Computed values

- Pd₂Mn (Fmmm): DFT-PBEsol density 10.53 g/cm³, mean distance to the nearest neighbour 2.633 Å, lattice constant a 3.909 Å, lattice constant b 3.911 Å, lattice constant c 11.05 Å, mean distance from the Mn site to its 12 nearest neighbours 2.677 Å
- SnSrCs₂GeS₄ (Cm): DFT (r2SCAN) density 4.000 g/cm³, mean distance to the nearest neighbour 2.745 Å, lattice constant a 17.66 Å, lattice constant b 4.051 Å, lattice constant c 8.791 Å, β of the conventional cell 117.3 °
- MnCuSn (Pnma): DFT (r2SCAN) density 7.939 g/cm³, mean distance to the nearest neighbour 2.640 Å, lattice constant a 4.971 Å, lattice constant b 4.244 Å, lattice constant c 9.407 Å, mean distance from the Cu site to its 10 nearest neighbours 2.743 Å
- ordered PbSe₀.₈Te₀.₂ (P-6m2): DFT-PBEsol density 6.758 g/cm³, mean distance to the nearest neighbour 3.008 Å, lattice constant a 5.210 Å, lattice constant c 30.94 Å
- Co₃RuMoW (R3m): DFT (r2SCAN) density 11.96 g/cm³, mean distance to the nearest neighbour 2.497 Å, lattice constant a 4.698 Å, lattice constant c 12.15 Å, mean distance from the W site to its 16 nearest neighbours 2.839 Å
- HgEu₂SeTe₂ (I4/mmm): DFT-PBEsol density 7.678 g/cm³, mean distance to the nearest neighbour 3.010 Å, lattice constant a 4.371 Å, lattice constant c 18.98 Å, mean distance from the Eu site to its 6 nearest neighbours 3.108 Å
- Fe₃CrS₆ (R-3): DFT-PBEsol density 4.882 g/cm³, mean distance to the nearest neighbour 2.229 Å, lattice constant a 5.801 Å, lattice constant c 14.42 Å, mean distance from the Fe site to its 6 nearest neighbours 2.250 Å
- high quartz (SiO₂): DFT (r2SCAN) density 2.433 g/cm³, mean distance to the nearest neighbour 1.609 Å, lattice constant a 5.062 Å, lattice constant c 5.544 Å, shortest distance from Si to another atom 1.609 Å [measured: density = 2533 kg/m³ (β-quartz, high-temperature phase), a = 5.02, c = 5.48 Å (β-quartz, single crystal, high-temperature phase, stable above 573 C)]
- ordered YAs₀.₅Sb₀.₅ (P3m1): DFT (r2SCAN) density 5.621 g/cm³, mean distance to the nearest neighbour 2.998 Å
- CoW₄P (P4/mcc): DFT (r2SCAN) density 16.40 g/cm³, mean distance to the nearest neighbour 2.484 Å, lattice constant a 5.841 Å, lattice constant c 4.898 Å, mean distance from the W site to its 15 nearest neighbours 2.878 Å
- Zn₃Ge (Immm): DFT (r2SCAN) density 6.882 g/cm³, mean distance to the nearest neighbour 2.497 Å, lattice constant a 4.995 Å, lattice constant b 5.095 Å, lattice constant c 5.096 Å, mean distance from the Zn site to its 12 nearest neighbours 2.908 Å
- Al₅Cu₂Ni₂Ru (P4mm): DFT (r2SCAN) density 6.359 g/cm³, mean distance to the nearest neighbour 2.520 Å, lattice constant a 2.981 Å, lattice constant c 14.12 Å, mean distance from the Ru site to its 8 nearest neighbours 2.530 Å
- MnMgBa₂O₆ (Fm-3m): DFT (r2SCAN) density 5.929 g/cm³, mean distance to the nearest neighbour 2.089 Å, lattice constant a 7.958 Å, mean distance from the Mg site to its 6 nearest neighbours 2.099 Å
- Al₆NiIr₃Co₂ (Pm): DFT (r2SCAN) density 10.05 g/cm³, mean distance to the nearest neighbour 2.493 Å, lattice constant a 6.562 Å, lattice constant b 2.931 Å, lattice constant c 8.303 Å, β of the conventional cell 108.8 °
- CoPt2Cu5 (I4/mmm): DFT (r2SCAN) density 12.73 g/cm³, mean distance to the nearest neighbour 2.500 Å, lattice constant a 4.134 Å, lattice constant c 11.70 Å, mean distance from the Cu site to its 12 nearest neighbours 2.640 Å
- LiAgBaSe₂ (Cmme): hybrid DFT (HSE06) density 5.424 g/cm³, mean distance to the nearest neighbour 2.653 Å, lattice constant a 5.876 Å, lattice constant b 14.49 Å, lattice constant c 5.897 Å, mean distance from the Li site to its 2 nearest neighbours 2.371 Å
- ZnCuRhY₃Mg₃ (P-62c): DFT (r2SCAN) density 4.932 g/cm³, mean distance to the nearest neighbour 2.837 Å, lattice constant a 7.483 Å, lattice constant c 7.936 Å
- CoHf₄Zr (P4/mmm): DFT (r2SCAN) density 11.92 g/cm³, mean distance to the nearest neighbour 2.920 Å, lattice constant a 3.170 Å, lattice constant c 11.98 Å, mean distance from the Hf site to its 13 nearest neighbours 3.101 Å
- Pb2BiNbO6 (C2/m): DFT (r2SCAN) density 8.961 g/cm³, mean distance to the nearest neighbour 2.130 Å, lattice constant a 10.10 Å, lattice constant b 5.888 Å, lattice constant c 6.134 Å, β of the conventional cell 124.4 °
- Au₄NiY (F-43m): DFT (r2SCAN) density 13.76 g/cm³, mean distance to the nearest neighbour 2.861 Å, lattice constant a 7.672 Å, mean distance from the Ni site to its 16 nearest neighbours 3.215 Å
- Pt₇Mn (Cmmm): DFT-PBEsol density 19.96 g/cm³, mean distance to the nearest neighbour 2.715 Å, lattice constant a 5.479 Å, lattice constant b 11.08 Å, lattice constant c 3.893 Å, mean distance from the Pt site to its 12 nearest neighbours 2.758 Å
- MnAgS₂ (P6₃/mmc): DFT-PBEsol density 5.640 g/cm³, mean distance to the nearest neighbour 2.301 Å, lattice constant a 3.242 Å, lattice constant c 14.68 Å, mean distance from the Mn site to its 6 nearest neighbours 2.277 Å
- V₂Ca₃O₈ (C2): DFT-PBEsol density 3.561 g/cm³, mean distance to the nearest neighbour 1.844 Å, lattice constant a 9.613 Å, lattice constant b 5.416 Å, lattice constant c 6.993 Å, β of the conventional cell 116.3 ° [measured: V2Ca3O8 (R3c): density = 3.177 g/cm³ (X-ray density)]
- Ga₆Ba (Cmcm): DFT (r2SCAN) density 6.000 g/cm³, mean distance to the nearest neighbour 2.710 Å, lattice constant a 4.429 Å, lattice constant b 11.55 Å, lattice constant c 12.02 Å, mean distance from the Ga site to its 4 nearest neighbours 2.628 Å
- Fe₂Ir₇ (P-31m): DFT-PBEsol (remark: not the ground state) density 20.00 g/cm³, mean distance to the nearest neighbour 2.617 Å, lattice constant a 4.638 Å, lattice constant c 6.495 Å, mean distance from the Fe site to its 12 nearest neighbours 2.647 Å
- Al₆CuCo₃ (P3m1): DFT (r2SCAN) density 4.916 g/cm³, mean distance to the nearest neighbour 2.399 Å, lattice constant a 4.007 Å, lattice constant c 9.772 Å, mean distance from the Co site to its 11 nearest neighbours 2.523 Å
- Ru₂Ta₃CN₄ (P3m1): DFT (r2SCAN) density 12.62 g/cm³, mean distance to the nearest neighbour 2.141 Å, lattice constant a 2.944 Å, lattice constant c 14.25 Å, mean distance from the Ru site to its 6 nearest neighbours 2.261 Å
- 1T-PtSe₂: r²SCAN+rVV10 density 9.212 g/cm³, mean distance to the nearest neighbour 2.518 Å, lattice constant a 3.736 Å, lattice constant c 5.266 Å, shortest distance from Pt to another atom 2.518 Å [measured: density = 9.53 g/cm³, a = 3.728, c = 5.081 Å (Cd(OH)2 type, 293 K, X-ray powder diffraction)]
- Bi₂K₆SC₄O₁₆ (Fd-3): DFT (r2SCAN) density 3.515 g/cm³, mean distance to the nearest neighbour 1.688 Å, lattice constant a 15.52 Å, mean distance from the K site to its 6 nearest neighbours 2.708 Å
- CaCdOS (P63mc): DFT-PBEsol density 4.339 g/cm³, mean distance to the nearest neighbour 2.273 Å, lattice constant a 3.820 Å, lattice constant c 12.15 Å, mean distance from the Cd site to its first shell of neighbours 2.126 Å
- RuAl₂ (P4/mmm): DFT (r2SCAN) density 5.152 g/cm³, mean distance to the nearest neighbour 2.533 Å, lattice constant a 4.193 Å, lattice constant c 2.841 Å, mean distance from the Ru site to its 10 nearest neighbours 2.594 Å [measured: RuAl2 (Fddd): density = 6.206 g/cm³ (X-ray)]
- PbCu₇ (Fm-3m): DFT (r2SCAN) density 10.21 g/cm³, mean distance to the nearest neighbour 2.656 Å, lattice constant a 7.513 Å, mean distance from the Pb site to its 12 nearest neighbours 2.656 Å